Computed values

* ScF3(100) (6-fold coordinated site), reaction Sc(acac)* + 2 F* → Sc vacancy + ScF2(acac)(g) at a top Sc atom (originally bonded to 6 F), 1.62 nm² cell: ωB97M-V//r²SCAN+rVV10 (remark: not checked against measurements; includes a rearrangement of the surface; the vacancy's form may be peculiar to r2SCAN+rVV10) energy change on desorption of the etch product 4.62 eV
* β-ZrF4(100) surface, reaction Zr(HCOO)3* + F* → Zr vacancy + ZrF(HCOO)3(g) at a top Zr atom (originally bonded to 6 F), 1.54 nm² cell: ωB97M-V//r²SCAN+rVV10 (remark: not checked against measurements) energy change on desorption of the etch product 5.10 eV
* bare (111) facet of Cu2O, reaction Cu(HCOO)* + H* (on O) → Cu vacancy holding 1 H + Cu(HCOO)(g) at a top Cu atom (originally bonded to 1 O), 1.24 nm² cell: HSE06-D3(BJ)//r²SCAN+rVV10 (remark: not checked against measurements; its electronic state is in doubt) energy change on desorption of the etch product 4.72 eV
* CoCl2 surface with (10-14) orientation, reaction Co(NH3)2* + 2 Cl* → Co vacancy + CoCl2(NH3)2(g) at a top Co atom (originally bonded to 5 Cl), 1.49 nm² cell: r²SCAN+rVV10 (remark: not checked against measurements; another spin state is close in energy) energy change on desorption of the etch product 2.44 eV
* amorphous HfO2 (6.7 F nm⁻²), reaction Hf(NMe2)4* → Hf vacancy + Hf(NMe2)4(g) at a top Hf atom (originally bonded to 5 F and 1 O), 1.19 nm² cell: RPBE//r²SCAN+rVV10 (remark: not checked against measurements; a state may be metastable; one patch of a glass that a learned potential made; the surface is metastable, as it has a lower form) energy change on desorption of the etch product 0.32 eV
* AlF3 in the amorphous phase, reaction Al(Me2amd)3* → Al vacancy + Al(Me2amd)3(g) (Me2amd = N,N'-dimethylacetamidinate) at a top Al atom (originally bonded to 5 F), 1.39 nm² cell: r²SCAN+rVV10 (remark: not checked against measurements; a state may be metastable; one site of one small amorphous model) energy change on desorption of the etch product 3.79 eV
* SnF4 surface with (001) orientation, reaction SnCl* + 3 F* → Sn vacancy + SnF3Cl(g) at a top Sn atom (originally bonded to 6 F), 1.65 nm² cell: HSE06-D3(BJ)//r²SCAN+rVV10 (remark: not checked against measurements) energy change on desorption of the etch product 3.97 eV
* LaF3 surface with (0001) orientation, reaction La(PMe3)* + 3 F* → La vacancy + LaF3(PMe3)(g) at a top La atom (originally bonded to 9 F), 1.33 nm² cell: rev-vdW-DF2//r²SCAN+rVV10 (remark: not checked against measurements) energy change on desorption of the etch product 5.31 eV
* F-terminated α-Al2O3(0001) (15.3 F/nm²), reaction Al(hfac)* + 2 F* → Al vacancy + AlF2(hfac)(g) at a top Al atom (originally bonded to 3 O and 3 F), 1.37 nm² cell: r²SCAN+rVV10 (remark: not checked against measurements; a state may be metastable) energy change on desorption of the etch product 2.23 eV
* fluorinated beta-Ga2O3(010), 11.6 F/nm², reaction Ga(CO)2* + 3 F* → Ga vacancy + GaF3(CO)2(g) at a top Ga atom (originally bonded to 3 F and 2 O), 1.37 nm² cell: r²SCAN+rVV10 (remark: not checked against measurements; a state may be metastable; the surface is metastable, as it has a lower form) energy change on desorption of the etch product 4.62 eV
* fluorinated hexagonal wurtzite (P6_3mc) ZnO(10-10) with 11.9 F/nm², reaction Zn(dmae)* + F* → Zn vacancy + ZnF(dmae)(g) (dmae = 2-dimethylaminoethoxide) at a top Zn atom (originally bonded to 4 F and 1 O), 1.34 nm² cell: HSE06-D3(BJ)//r²SCAN+rVV10 (remark: not checked against measurements; the surface is metastable, as it has a lower form) energy change on desorption of the etch product 3.32 eV
* HfF4 in the amorphous phase, reaction HfCl2* + 2 F* → Hf vacancy + HfF2Cl2(g) at a top Hf atom (originally bonded to 6 F), 1.39 nm² cell: RPBE//r²SCAN+rVV10 (remark: not checked against measurements; one site of one small amorphous model) energy change on desorption of the etch product 0.40 eV
* (10-14) NiCl2 with one additional NiCl2 unit, reaction Ni(acac)* + Cl* → NiCl(acac)(g) at the added Ni atom (originally bonded to 4 Cl), 1.44 nm² cell: HSE06-D3(BJ)//r²SCAN+rVV10 (remark: not checked against measurements) energy change on desorption of the etch product 1.85 eV
* β-ZrF4(100) surface, reaction Zr(CH3)* + 3 F* → Zr vacancy + ZrF3(CH3)(g) at a top Zr atom (originally bonded to 6 F), 1.54 nm² cell: rev-vdW-DF2//r²SCAN+rVV10 (remark: not checked against measurements) energy change on desorption of the etch product 2.50 eV
* ZnF2(110), reaction Zn(TMEDA)* + 2 F* → Zn vacancy + ZnF2(TMEDA)(g) (TMEDA = tetramethylethylenediamine) at a top Zn atom (originally bonded to 5 F), 1.65 nm² cell: rev-vdW-DF2//r²SCAN+rVV10 (remark: not checked against measurements) energy change on desorption of the etch product 3.76 eV
* fluorinated rutile SnO2 (110) facet with 9.3 × 10¹⁴ F atoms/cm², reaction Sn(CH3)* + 3 F* → Sn vacancy + SnF3(CH3)(g) at a top Sn atom (originally bonded to 5 O and 1 F), 1.29 nm² cell: r²SCAN+rVV10 (remark: not checked against measurements; a state may be metastable; sensitive to the slab's thickness) energy change on desorption of the etch product 5.71 eV
* GaF3(01-12) with one added GaF3 unit, reaction GaCl* + 2 F* → GaF2Cl(g) at the added Ga atom (originally bonded to 6 F), 2.01 nm² cell: rev-vdW-DF2//r²SCAN+rVV10 (remark: not checked against measurements) energy change on desorption of the etch product 2.09 eV
* InF3 surface with (01-12) orientation, reaction In(hfac)3* → In vacancy + In(hfac)3(g) at a top In atom (originally bonded to 6 F), 1.17 nm² cell: ωB97M-V//r²SCAN+rVV10 (remark: not checked against measurements; a state may be metastable; crowded by its periodic images) energy change on desorption of the etch product 2.75 eV
* fluorinated (111) surface of cubic bixbyite In2O3, 3.4 F atoms/nm², reaction InCl* + 2 F* → In vacancy + InF2Cl(g) at a top In atom (originally bonded to 3 O and 3 F), 1.78 nm² cell: r²SCAN+rVV10 (remark: not checked against measurements) energy change on desorption of the etch product 6.39 eV
* δ-ZnCl2(100) surface, reaction Zn(acac)* + Cl* → Zn vacancy + ZnCl(acac)(g) at a top Zn atom (originally bonded to 4 Cl), 1.82 nm² cell: ωB97M-V//r²SCAN+rVV10 (remark: not checked against measurements) energy change on desorption of the etch product 2.34 eV
* fluorinated m-ZrO2(-111) with 18.0 F/nm², reaction Zr(Me2amd)2* + 2 F* → Zr vacancy + ZrF2(Me2amd)2(g) (Me2amd = N,N'-dimethylacetamidinate) at a top Zr atom (originally bonded to already come out onto the surface, 6.4 Å from its site, and has 6 F), in a rebuilt form of the surface, 1.33 nm² cell: ωB97M-V//r²SCAN+rVV10 (remark: not checked against measurements; includes a rearrangement of the surface; the surface has many rebuilt forms, and lower ones may exist; the surface is metastable, as it has a lower form) energy change on desorption of the etch product 3.85 eV
* amorphous AlOF, reaction Al(HCOO)2* + F* → Al vacancy + AlF(HCOO)2(g) at a top Al atom (originally bonded to 4 F and 2 O), in a rebuilt form of the surface, 1.39 nm² cell: r²SCAN+rVV10 (remark: not checked against measurements; a state may be metastable; one site of one small amorphous model) energy change on desorption of the etch product 6.11 eV
* YF3 surface with (010) orientation, reaction Y(CH3)* + 2 F* → Y vacancy + YF2(CH3)(g) at a top Y atom (originally bonded to 8 F), 1.66 nm² cell: RPBE//r²SCAN+rVV10 (remark: not checked against measurements) energy change on desorption of the etch product 3.20 eV
* CuCl2 surface with (001) orientation, reaction Cu(OCH3)* + Cl* → Cu vacancy + CuCl(OCH3)(g) at a top Cu atom (originally bonded to 4 Cl), 1.67 nm² cell: RPBE//r²SCAN+rVV10 (remark: not checked against measurements; a lower magnetic state may exist; its electronic state is in doubt) energy change on desorption of the etch product 1.35 eV